First-principles data

| formula | space group | case | method | remark | A<sub>iso</sub>(¹¹⁵In) [MHz] | axial component of the ¹¹⁵In hyperfine tensor, (A∥ − a<sub>iso</sub>)/2 [MHz] |
|---|---|---|---|---|---|---|
| zinc-blende InP | F-43m | In on P's site, charge 0, spin 1, about C3v symmetry, nucleus: In with 3 P at 2.53 to 2.56 Å and 1 In at 2.79 Å, 2.79 Å from the atom with the most spin, mean of 3 alike | hybrid DFT (HSE06) | the isotropic part lacks core polarization | 292 | 47.9 |
| bixbyite In<sub>2</sub>O<sub>3</sub> | - | N interstitial (N<sub>i</sub>), charge +2, spin 1/2, about C1 symmetry, nucleus: In with 6 O at 2.10 to 2.27 Å, 2.85 Å from the atom with the most spin | r²SCAN on HSE06 geometries | the isotropic part lacks core polarization | 81.2 | 2.86 |
| InGaZnO4 | P2/m | N on O's site next to a vacancy of In, Ga and Zn ordered in rows, charge +1, spin 1/2, on the In site with 6 O at a mean 2.19 Å and the O site with 1 Ga and 3 In at a mean 2.15 Å, about C1 symmetry, nucleus: In with 6 O at 2.08 to 2.44 Å, 3.32 Å from the atom with the most spin | PBEsol on HSE06 geometries | the isotropic part lacks core polarization | 184 | 7.85 |
| monoclinic HfO<sub>2</sub> | #14 | La–In complex (LaHf–InHf), charge -1, spin 1/2, about C1 symmetry, nucleus: In with 6 O at 2.08 to 2.26 Å, part of the defect, 2.69 Å from the atom with the most spin | hybrid DFT (HSE06) | this charge is never the stable one; the isotropic part lacks core polarization | -75.8 | -2.25 |